Q: What does r2SCAN+rVV10 give for monoclinic C$_5$H$_7$Cl$_3$O (space group #14)?
A: The mean Bader basin volume (C) is 8.5 Å³, the mean Bader basin volume (H) is 6.3 Å³, the mean Bader basin volume (O) is 17.3 Å³ and the mean Bader basin volume (Cl) is 28.5 Å³.

Q: What does DFT-r2SCAN give for tetragonal Ga$_4$Hf$_2$Y (space group #139)?
A: The mean Bader basin volume (Y) is 16.5 Å³, the mean Bader basin volume (Hf) is 16.8 Å³ and the mean Bader basin volume (Ga) is 21.4 Å³.

Task: estimate the r2SCAN+U result for triclinic Na$_2$CoC$_2$O$_6$ (space group #2).
Answer: mean Bader basin volume (Na) 8.1 Å³, mean Bader basin volume (Co) 9.3 Å³, mean Bader basin volume (C) 3.1 Å³ and mean Bader basin volume (O) 13.8 Å³

Q: What does r2SCAN+U give for NaFeP2O8 (space group P-1)?
A: The mean Bader basin volume (Na) is 8.5 Å³, the mean Bader basin volume (Fe) is 7.4 Å³, the mean Bader basin volume (P) is 2.9 Å³ and the mean Bader basin volume (O) is 15.3 Å³.

Task: estimate the r2SCAN+rVV10 result for tetragonal TlRb$_3$At$_4$ (space group #139).
Answer: mean Bader basin volume (Rb) 30.7 Å³, mean Bader basin volume (Tl) 37.0 Å³ and mean Bader basin volume (At) 66.7 Å³

Q: What does DFT-r2SCAN give for tetragonal ZnPtRhTi (space group #119)?
A: The mean Bader basin volume (Ti) is 9.0 Å³, the mean Bader basin volume (Rh) is 17.1 Å³, the mean Bader basin volume (Pt) is 19.9 Å³ and the mean Bader basin volume (Zn) is 11.1 Å³.

Q: What does r2SCAN+rVV10 give for monoclinic C$_2$H$_{12}$FFeN$_6$O$_8$S$_2$ (space group #15)?
A: The mean Bader basin volume (Fe) is 7.4 Å³, the mean Bader basin volume (C) is 4.1 Å³, the mean Bader basin volume (O) is 15.7 Å³, the mean Bader basin volume (N) is 16.9 Å³, the mean Bader basin volume (H) is 2.8 Å³ and the mean Bader basin volume (S) is 3.5 Å³.

Q: What does DFT-r2SCAN give for Na2ScInSi4O12 (space group C2)?
A: The mean Bader basin volume (Na) is 8.3 Å³, the mean Bader basin volume (Sc) is 8.3 Å³, the mean Bader basin volume (In) is 11.2 Å³, the mean Bader basin volume (Si) is 2.8 Å³ and the mean Bader basin volume (O) is 15.3 Å³.

Q: What does DFT-r2SCAN give for La2Ag (space group I4/mmm)?
A: The mean Bader basin volume (La) is 31.2 Å³ and the mean Bader basin volume (Ag) is 32.1 Å³.

Task: estimate the r2SCAN+U result for NiCrTeO6 (space group P-31c).
Answer: mean Bader basin volume (Ni) 9.3 Å³, mean Bader basin volume (Cr) 6.7 Å³, mean Bader basin volume (Te) 8.5 Å³ and mean Bader basin volume (O) 11.8 Å³

Q: What does DFT-r2SCAN give for hexagonal V$_3$Zr$_2$Si (space group #194)?
A: The mean Bader basin volume (Zr) is 15.9 Å³, the mean Bader basin volume (V) is 15.7 Å³ and the mean Bader basin volume (Si) is 21.6 Å³.

Task: estimate the DFT-r2SCAN result for Ba3Lu2O5F2 (space group I4/mmm).
Answer: mean Bader basin volume (Ba) 25.3 Å³, mean Bader basin volume (Lu) 11.6 Å³, mean Bader basin volume (O) 14.9 Å³ and mean Bader basin volume (F) 17.2 Å³

Task: estimate the DFT-r2SCAN result for rhombohedral PtY$_8$As$_3$Se$_4$ (space group #166).
Answer: mean Bader basin volume (Y) 15.7 Å³, mean Bader basin volume (Pt) 35.2 Å³, mean Bader basin volume (As) 33.2 Å³ and mean Bader basin volume (Se) 32.7 Å³

Q: What does DFT-r2SCAN give for LiCm2HO3 (space group Immm)?
A: The mean Bader basin volume (Li) is 2.5 Å³, the mean Bader basin volume (Cm) is 16.4 Å³, the mean Bader basin volume (O) is 12.3 Å³ and the mean Bader basin volume (H) is 6.9 Å³.

Q: What does DFT-r2SCAN give for Ca2PdZn6 (space group P-3m1)?
A: The mean Bader basin volume (Ca) is 13.9 Å³, the mean Bader basin volume (Pd) is 24.5 Å³ and the mean Bader basin volume (Zn) is 18.4 Å³.

Q: What does r2SCAN+rVV10 give for monoclinic Bi$_2$AuIrBa (space group #11)?
A: The mean Bader basin volume (Ba) is 26.6 Å³, the mean Bader basin volume (Ir) is 26.6 Å³, the mean Bader basin volume (Au) is 26.3 Å³ and the mean Bader basin volume (Bi) is 26.3 Å³.

Q: What does DFT-r2SCAN give for tetragonal Fe$_2$ScB$_2$C (space group #139)?
A: The mean Bader basin volume (Sc) is 9.9 Å³, the mean Bader basin volume (Fe) is 11.4 Å³, the mean Bader basin volume (B) is 7.5 Å³ and the mean Bader basin volume (C) is 14.5 Å³.

Task: estimate the r2SCAN+rVV10 result for orthorhombic C$_{12}$H$_{12}$N$_2$O$_7$ (space group #18).
Answer: mean Bader basin volume (C) 8.5 Å³, mean Bader basin volume (H) 3.8 Å³, mean Bader basin volume (O) 17.7 Å³ and mean Bader basin volume (N) 13.9 Å³

Q: What does DFT-r2SCAN give for orthorhombic AuSc$_3$Si$_3$ (space group #62)?
A: The mean Bader basin volume (Sc) is 11.7 Å³, the mean Bader basin volume (Au) is 25.3 Å³ and the mean Bader basin volume (Si) is 21.1 Å³.

Task: estimate the r2SCAN+rVV10 result for monoclinic SnON (space group #12).
Answer: mean Bader basin volume (Sn) 24.2 Å³, mean Bader basin volume (O) 13.2 Å³ and mean Bader basin volume (N) 18.0 Å³

Q: What does DFT-r2SCAN give for hexagonal Pd$_4$La$_8$O$_{21}$ (space group #185)?
A: The mean Bader basin volume (La) is 18.0 Å³, the mean Bader basin volume (Pd) is 10.8 Å³ and the mean Bader basin volume (O) is 12.9 Å³.

Task: estimate the DFT-r2SCAN result for orthorhombic AgHfB (space group #63).
Answer: mean Bader basin volume (Hf) 12.9 Å³, mean Bader basin volume (Ag) 18.5 Å³ and mean Bader basin volume (B) 10.6 Å³

Task: estimate the DFT-r2SCAN result for tetragonal Ni$_{15}$VSi$_4$ (space group #123).
Answer: mean Bader basin volume (V) 8.9 Å³, mean Bader basin volume (Ni) 10.5 Å³ and mean Bader basin volume (Si) 10.8 Å³

Task: estimate the DFT-r2SCAN result for trigonal Ga$_3$CuGd$_2$ (space group #156).
Answer: mean Bader basin volume (Gd) 18.3 Å³, mean Bader basin volume (Cu) 18.5 Å³ and mean Bader basin volume (Ga) 22.0 Å³